Simulation summary

formula	case	method	remark	desorption energy of both gaseous products [eV]
aminated m-HfO₂(001) with 3.8 bridging NH₂ and 3.8 bridging OH per nm²	etch step *Hf + *NH2 + HF(g) + H2O(g) → *Hf-F + H2O(g) + NH3(g) (HF turning NH2 into NH3, with H2O as the proton's relay), lateral cell area of 1.06 nm²	rev-vdW-DF2//r²SCAN+rVV10	not checked against measurements; a better way to the gas may need less; the surface is metastable, as it has a lower form	1.62